According to r2SCAN+rVV10, (2,4-dimethylpentadienyl)(ethylcyclopentadienyl)ruthenium adsorbed on a full inhibitor layer of trimethoxy(propyl)silane (bound by Si(nPr)(OMe)3 → SiC5H13O2* + CH3O*; 1.7 per nm²), less one molecule per cell, on pristine TiN(100) (in-plane cell area 1.78 nm²) (remark: its electronic state is in doubt) has a nearest-neighbour distance from the molecule's C to surface Ti of 2.92 angstrom, a height of the precursor's Ru relative to the undisturbed layer's topmost non-H atom of 0.3 angstrom and an adsorbate net charge from Bader analysis of -0.06 e.